Computed values

At the r²SCAN level, alpha-sodium aluminum dioxide (R3̄m) shows a volume per atom of 9 A^3/atom.